Simulation summary

formula  symmetry  method  energy of formation [eV/atom]
full-Heusler Ni2HfSn  Fm-3m  r²SCANh  -0.52